HSE06 run on In4TeS3 (Fmm2) finished: mean interatomic distance between sulfur and its 2 nearest neighbouring atoms = 2.493 Å